## ZrN (Fm-3m), compression ∥ [111], all other σ_ij = 0
RPBE results
compressive Cauchy stress at a compressive strain of 12%: 38.4 GPa
compressive Cauchy stress at a compressive strain of 14%: 43.8 GPa
compressive Cauchy stress at a compressive strain of 16%: 48.5 GPa
compressive Cauchy stress at a compressive strain of 18%: 51.5 GPa
compressive Cauchy stress at a compressive strain of 20%: 52.1 GPa
compressive Cauchy stress at a compressive strain of 22%: 50.5 GPa

## SiC (F-43m), compression ∥ [111], all other σ_ij = 0
PBEsol results
compressive Cauchy stress at a compressive strain of 12%: 72.1 GPa
compressive Cauchy stress at a compressive strain of 14%: 83.1 GPa
compressive Cauchy stress at a compressive strain of 16%: 93.1 GPa
compressive Cauchy stress at a compressive strain of 18%: 102.1 GPa
compressive Cauchy stress at a compressive strain of 20%: 108.9 GPa
compressive Cauchy stress at a compressive strain of 22%: 113.5 GPa

## AlAs (F-43m), in compression along [111], other stresses relaxed
PBEsol results
compressive Cauchy stress at a compressive strain of 12%: 14.2 GPa
compressive Cauchy stress at a compressive strain of 14%: 16.1 GPa
compressive Cauchy stress at a compressive strain of 16%: 17.6 GPa
compressive Cauchy stress at a compressive strain of 18%: 18.7 GPa